{"compound": "Sn2MnTe4(100) slab", "space_group": "C2/m", "system": "13.5 Å film", "method": "PBEsol+DMFT", "largest long-lived d-shell local moment in the paramagnetic state [μ_B]": 3.763, "largest unscreened (instantaneous) d-shell local moment [μ_B]": 3.883}
{"compound": "SrRh2P2", "space_group": "P3221", "system": "Fe_Rh center (site 2 of 2), 1 in 12", "method": "r²SCAN+rVV10", "computed HOMO-LUMO gap [eV]": 0.000}
{"compound": "SrV3O7", "space_group": "Pmmn", "system": "Sn substituting for V (10-fold site), 1 in 12", "method": "DFT-HSE06", "a-axis lattice constant [Å]": 5.310, "b-axis lattice constant [Å]": 10.42, "lattice constant c [Å]": 5.650, "average distance from the dopant site to its nearest neighbor [Å]": 1.854, "relative change in volume per atom [%]": 1.593}
{"compound": "Zr2Co2Cu(101) slab", "space_group": "P4/mbm", "system": "12.2 Å film", "method": "DFT-PBEsol", "N(E) within ~0.2 eV of EF [states/eV per atom]": 0.917}
{"compound": "Sc9Al3N2", "space_group": "P-3m1", "system": "neutral V_Sc center (13-fold site), 28-atom cell, from the pure elements", "method": "r²SCAN+rVV10", "remark": "doubtful: it includes the strain energy of another functional's geometry", "defect formation enthalpy ΔHf [eV]": 2.2}
{"compound": "TiTaSn", "system": "(001) film, about 7 Å thick, with Al for the outermost Sn", "method": "DFT-PBEsol", "vacuum work function [eV]": 4.4}
{"compound": "Cd2HgZnS4", "space_group": "I-42m", "method": "DFT-PBEsol", "elastic stiffness coefficient c33 [GPa]": 80.88, "elastic stiffness coefficient c44 [GPa]": 29.51, "maximum phonon frequency at Γ (simulation cell) [cm^-1]": 302.2, "isotropic Poisson ratio (VRH)": 0.357, "speed of sound (longitudinal, polycrystalline) [km s⁻¹]": 4.110, "transverse acoustic velocity vT in polycrystalline form [km s⁻¹]": 1.935}
{"compound": "Y2Si2O7", "space_group": "P21/m", "system": "Se_O center (site 5 of 5), 1 in 28", "method": "DFT-HSE06", "a-axis lattice constant [Å]": 5.076, "b-axis lattice constant [Å]": 8.184, "lattice constant c [Å]": 7.388, "average distance from the dopant site to its nearest neighbor [Å]": 2.170, "relative change in volume per atom [%]": 2.969}